[r2SCAN+rVV10//rev-vdW-DF2] the reaction AlH(acac)* → AlH* + acac* on Al/Ir-terminated IrAl(110), acac: acetylacetonate (remark: the same calculation in rev-vdW-DF2 missed its lab check; a bond is so stretched that an adsorbate may be little more than its pieces; the saddle has no imaginary mode on a rigid slab; the surface itself rearranges; the barrier may be far too high, as the path may not begin at the reactant's lowest pose): forward activation barrier from the adsorbed reactant = 2.28 eV
[HSE06 on r2SCAN+rVV10 geometries] 2H-phase WSe₂ (P63/mmc) with 6.25% substitution of As for Se (dopant density 2.0×10²¹ cm⁻³), bulk layered crystal, periodic array of neutral dopants, at the undoped r2SCAN+rVV10 lattice, no spin-orbit coupling (remark: not checked against measurements): magnetic moment per dopant atom = 0.33 μ_B, magnetic moment of the arsenic atom = 0.04 μ_B, moment carried by the atoms neighbouring arsenic = 0.17 μ_B
[r²SCAN] ScAl (Pm3̄m, no. 221), interstitial H diffusion, at the highest saddle for diffusion in three dimensions, H next to 2 Sc and 1 Al: lower H vibrational frequency ħω normal to the jump path in a rigid host lattice = 103 meV, upper local-mode energy ħω_⊥ of hydrogen transverse to the path (frozen host) = 238 meV
[r2SCAN ΔSCF on r2SCAN+rVV10 geometries] bare NiSi(010), in the setting Pnma, whose b is the shortest axis, surface Ni atom (bonded to 4 Si, and to C of the adsorbate; 0.2 Å above the adsorbate-free surface's top heavy atom) beside reacted Cr(CO)6 (split into C5CrO5 (on Ni and Si) and CO (on Ni)), coverage 0.89 per nm² (remark: its lab check passed, but had no case like this; the thin slab distorts; the surface is metastable, as it has a lower form; its calibration, in a metal, may not carry over; other products may be lower): Ni 2p3/2 core-electron binding energy (CEBE) from EF on a scale anchored to one measured line = 853.75 eV
[r2SCAN+rVV10 on rescaled rev-vdW-DF2 geometries] Ge_Si defect 4.6 Å beneath the Si/Ti-terminated (131) surface of C54 TiSi₂, axes a < b < c (remark: the same calculation in rev-vdW-DF2 missed its lab check on pure metals): reaction energy ΔE for host + Ge(s) → Ge-substituted host + Si(s) = 0.26 eV
[r²SCAN] reduced-density amorphous InGaZnO₄ (ρ = 4.75 g cm⁻³), O atom (bonded to 2 In and 1 Ga; 2.68 Å from the defect) at interstitial H (charge -1; as H on metal; nearest metals Zn at 1.7 Å, In at 1.8 Å, Zn at 2.9 Å, In at 3.2 Å and Ga at 3.3 Å) (remark: such values missed their lab check; a learned potential made the glass; usually not the lowest form at this charge): ¹⁷O C_Q = 5.38 MHz, electric-field-gradient (EFG) asymmetry η = 0.25
[vdW-DF2] Hf(OEt)4 adsorbed on TiN(111), with a full layer of NH in the places of the next N, coverage 0.68 per nm², intact (remark: an idealized termination): closest bonding distance of adsorbate Hf to surface N = 2.23 Å
[r²SCAN] a-InGaZnO (In:Ga:Zn = 2:1:1), In atom (bonded to 5 O; to 6 O without the defect; 2.68 Å from the defect) at an O vacancy (charge +2; the missing O was bonded to 1 In, 2 Ga and 1 Zn; nearest metals Ga at 2.1 Å, Ga at 2.2 Å, In at 2.7 Å, Ga at 3.0 Å and Zn at 3.1 Å) (remark: such values missed their lab check, which had only other elements; a learned potential made the glass; includes a lasting rearrangement of the glass): nuclear quadrupole interaction constant C_Q(¹¹⁵In) = 267 MHz, electric-field-gradient (EFG) asymmetry η = 0.54